First-principles data

Formula, Symmetry, System, Theory, Remark, Result, measured
AgInSeS, R3m, 1 + 1 superlattice, HSE06, doubtful, calculated band gap 0.71 eV, -
Li₂Au₂Ni, Pmmn, 2 + 2 superlattice, BEEF-vdW, doubtful, largest spin moment on one atom 0.243 μB, -
ScNi, Pm-3m, -, PBEsol+DMFT, -, calculated band gap 0.00 eV, -
Nb₂Mo₂C₃, R3̄m, 2 + 2 superlattice, r²SCAN, -, volume 12.0 Å³ per atom, -
Ta₄Pt₄SiGe₃, Pm, -, LDA, -, density of states within about 0.4 eV of the Fermi level 0.501 states/eV per atom, -
Ti₂Al₃Pt₃, R3̄m, 1 + 1 superlattice, PET-OMat-S (machine-learned potential), -, volume 15.4 Å³ per atom, -
AgAlGaS₃Br, Pm, 2 + 2 superlattice, HSE06, -, formation energy -0.88 eV per atom, -
TaCoMo, Imma, 1 + 1 superlattice, r²SCAN, -, density of states within about 0.4 eV of the Fermi level 1.095 states/eV per atom; shear modulus (Hill average) 91.96 GPa; Young's modulus (Hill average) 246.0 GPa; highest zone-centre vibration of the computed cell 325.6 cm⁻¹; Poisson's ratio (Hill average) 0.338; longitudinal speed of sound in a polycrystal 5.431 km/s, -
RbTlK₂Cd₂O₄, P4mm, 1 + 1 superlattice, TPSS, -, calculated band gap 0.86 eV, -
ZrNi₂Si₂, I4/mmm, -, WC, -, density of states within about 0.4 eV of the Fermi level 0.599 states/eV per atom, -
MoRh, P4/mmm, -, SevenNet-l3i5 (machine-learned potential), -, formation energy -0.16 eV per atom, -
V10PtRh, Pmmm, 1 + 1 superlattice, PET-OMat-S (machine-learned potential), -, bulk modulus 199 GPa, -
Ta2V2GeSi, P4mm, -, r²SCAN, -, lattice constant a 3.562 Å; lattice constant c 7.029 Å; density 10.51 g/cm³; mean distance to the nearest neighbour 2.557 Å; mean distance from Ta to its 5 nearest neighbours 2.635 Å, -
MgNbCo2, Fm-3m, -, mBEEF, -, density of states within about 0.4 eV of the Fermi level 0.527 states/eV per atom; spin polarisation near the Fermi level 37.56 %; largest spin moment on one atom 0.908 μB, -
Hf₂Ge, I4/mcm, -, r²SCAN, -, lattice constant a 6.595 Å; lattice constant c 5.268 Å; density 12.46 g/cm³; mean distance to the nearest neighbour 2.758 Å; mean distance from Hf to its 15 nearest neighbours 3.198 Å, "a = 6.574, c = 5.361 Å (CuAl2 type)"
CrWNi₆, P4/mmm, 1 + 1 superlattice, PET-OMat-S (machine-learned potential), -, formation energy 0.06 eV per atom, -